Simulation summary

| compound | symmetry | theory | remark | result |
|---|---|---|---|---|
| MoReO6 | P2_1/m, #11 | PBEsol | doubtful: it includes the strain energy of another functional's geometry | formation energy -1.85 eV/atom |
| Hf2SrBaO6 | I-42m, #121 | SevenNet-0 (machine-learned potential) | - | volume 14.4 Å³/atom |